Simulation summary

compound  system  method  remark  result
amorphous In-Ga-Zn oxide (In:Ga:Zn = 1:2:1)  O atom (bonded to 2 Ga and 1 Zn; 3.67 Å from the defect) at an O vacancy with one H 3.9 Å away (charge -1; as H on metal; the missing O was bonded to 1 In, 2 Ga and 1 Zn; the metals nearest to the vacant site are Ga at 1.8 Å, In at 2.0 Å, In at 2.2 Å, Zn at 2.5 Å and In at 3.2 Å)  r²SCAN  such values missed their lab check; a learned potential made the glass; the structure isn't a minimum in HSE06; metals trap two of the electrons, and in HSE06 such forms are almost never as stable as charge +1  quadrupole coupling C_Q of ¹⁷O 4.65 MHz; field-gradient asymmetry η 0.78
low-density amorphous InGaZnO4 (4.75 g/cm³)  O atom (bonded to 1 In and 2 Zn; 2.84 Å from the defect) at interstitial H (charge +1; as a hydroxyl; nearest metals Ga at 2.4 Å, Zn at 2.6 Å, In at 2.7 Å, Ga at 3.2 Å and Zn at 3.3 Å)  HSE06 on r²SCAN geometries  such values missed their lab check; a learned potential made the glass; includes a lasting rearrangement of the glass  quadrupole coupling C_Q of ¹⁷O 4.38 MHz
a-InGaZnO (In:Ga:Zn = 3:1:1)  O atom (bonded to 3 In and 1 Zn at 2.16 to 2.22 Å), melt-quench model no. 5, without defects  r²SCAN with semicore states  such values missed their lab check; a learned potential made the glass  quadrupole coupling C_Q of ¹⁷O -2.97 MHz
amorphous In-Ga-Zn oxide (In:Ga:Zn = 2:3:1)  O atom (bonded to 1 In and 2 Ga; 3.92 Å from the defect) at an O vacancy holding one H (charge -1; as H on metal; the missing O was bonded to 3 In; nearest metals In at 1.8 Å, In at 2.3 Å, In at 2.5 Å, Zn at 2.9 Å and Ga at 3.0 Å)  r²SCAN  such values missed their lab check; a learned potential made the glass; metals trap two of the electrons, and in HSE06 such forms are almost never as stable as charge +1; the sign means little, as η is near 1  quadrupole coupling C_Q of ¹⁷O 4.82 MHz; field-gradient asymmetry η 0.93
amorphous indium-gallium oxide (1:2 In:Ga)  O atom (bonded to 3 Ga; 3.79 Å from the defect) at an O vacancy holding one H (charge +1; as H on metal; the missing O was bonded to 3 Ga; nearest metals Ga at 1.6 Å, Ga at 2.8 Å, Ga at 2.9 Å, In at 3.1 Å and Ga at 3.5 Å)  LAK on r²SCAN geometries  such values missed their lab check; a learned potential made the glass  quadrupole coupling C_Q of ¹⁷O 5.72 MHz
a-InGaZnO (In:Ga:Zn = 3:1:2)  O atom (bonded to 1 In, 1 Ga and 1 Zn; 3.19 Å from the defect) at an O vacancy holding one H (charge +1; as H on metal; the missing O was bonded to 1 In and 2 Zn; nearest metals Zn at 1.9 Å, Zn at 2.0 Å, In at 2.1 Å, In at 3.3 Å and Ga at 3.4 Å)  HSE06 on r²SCAN geometries  such values missed their lab check; a learned potential made the glass  quadrupole coupling C_Q of ¹⁷O 5.85 MHz
amorphous In-Ga-Zn oxide (In:Ga:Zn = 2:1:2)  O atom (bonded to 2 In and 1 Zn at 1.98 to 2.09 Å), defect-free, quenched sample 7  r²SCAN with semicore states  such values missed their lab check; a learned potential made the glass  quadrupole coupling C_Q of ¹⁷O 4.25 MHz
amorphous gallium-zinc oxide (5:1 Ga:Zn)  O atom (bonded to 2 Ga and 1 Zn; 2.76 Å from the defect) at interstitial H (charge -1; as a hydroxyl; nearest metals Ga at 2.4 Å, Ga at 2.5 Å, Ga at 2.6 Å, Ga at 2.6 Å and Ga at 2.9 Å)  r²SCAN  such values missed their lab check; a learned potential made the glass; metals trap two of the electrons; includes a lasting rearrangement of the glass  quadrupole coupling C_Q of ¹⁷O -3.63 MHz; field-gradient asymmetry η 0.74